Within DFT (r2SCAN), a Ga atom (bonded to 4 O at 1.80 to 1.90 Å) (the higher in coupling of 2 such) in a-InGaZnO4 (cooling rate 3 K/ps) (pristine structure from quench run 1) (remark: such values missed their lab check; a learned potential made the glass) is found to have a ⁷¹Ga quadrupole coupling C_Q (eQV_zz/h) of 19.6 MHz and an asymmetry ηQ of the quadrupole coupling tensor of 0.84.

A Ga atom (bonded to 4 O; 3.79 Å from the defect) at an O vacancy holding one H (charge -1; as H on metal; the missing O was bonded to 3 Ga; nearest metals Ga at 1.8 Å, Ga at 1.9 Å, Ga at 2.4 Å, Ga at 3.3 Å and Ga at 3.6 Å) in amorphous Ga2O3 was studied in LAK on r2SCAN geometries (remark: such values missed their lab check; a learned potential made the glass; metals trap two of the electrons, and in HSE06 such forms are almost never as stable as charge +1; the sign means little, as η is near 1), where its ⁷¹Ga quadrupole coupling C_Q (eQV_zz/h) equals -18.4 MHz.